DFT results

[r2SCAN+rVV10] antipolar HfO₂ (Pbca, No. 61) with 3.12% C occupancy of the anion positions and 3.12% of the O positions unoccupied to compensate, Hf₃₂C₂O₆₀ cell at its equilibrium lattice parameters: mean atomic charge of Hf from Bader analysis = 2.69 e, mean atomic charge of O from Bader analysis = -1.37 e, mean atomic charge of C from Bader analysis = -2.00 e
[r2SCAN+rVV10] oxygen-deficient Hf₀.₅Zr₀.₅O₂ in the antipolar Pbca phase, with 1.56% of oxygen sites empty and no charge compensation, epitaxially strained to the (111) plane of the polar phase at 0% biaxial strain, in its own lowest-energy orientation, single Hf₁₆Zr₁₆O₆₃ SQS: mean atomic charge of Hf from Bader analysis = 2.73 e, mean atomic charge of Zr from Bader analysis = 2.61 e, mean atomic charge of O from Bader analysis = -1.36 e
[r2SCAN+rVV10] antipolar orthorhombic (Pbca) HfO2 with uncompensated vacancies on 3.12% of the O sites, clamped to the polar phase's (111) plane at +2% biaxial strain, in its own lowest orientation, Hf32O62 cell: mean atomic charge of Hf from Bader analysis = 2.65 e, mean atomic charge of O from Bader analysis = -1.37 e
[r2SCAN+rVV10] polar orthorhombic (Pca21) Hf0.5Zr0.5O2, clamped to the polar phase's (011) plane at +2% biaxial strain, in its own lowest orientation, one quasi-random Hf16Zr16O64 cell: mean atomic charge of Hf from Bader analysis = 2.73 e, mean atomic charge of Zr from Bader analysis = 2.69 e, mean atomic charge of O from Bader analysis = -1.36 e